First-principles data

formula; method; remark; E_m of interstitial F [eV]
F diffusion in the Mo bulk; RPBE; the same calculation in r2SCAN missed its lab check; 0.21